DFT results

PBE run on Co2NiPtB2 (space group Fmm2) finished: largest on-site spin moment = 0.824 Bohr magnetons
PET-MAD-S 1.6 (machine-learned potential) run on MoSiC2 (11-20) surface (space group P3m1), 9.4 Å slab finished: E_surf = 1.95 J/m2
r²SCAN run on YScPb (space group I4/mmm), (100) surface, 6.7 Å film finished: E_surf = 1.26 J/m2
PBEsol run on ordered In0.8Ga0.2As0.4Sb0.6 (space group Cm) finished: polycrystalline shear modulus in the Voigt-Reuss-Hill approximation = 23.82 GPa, modulus of elasticity (Hill average) = 61.38 GPa, νH = 0.289, empirical-model Hv = 3.596 GPa, vL (polycrystal) = 3.765 km s⁻¹, transverse sound velocity vt of the polycrystalline aggregate = 2.052 km s⁻¹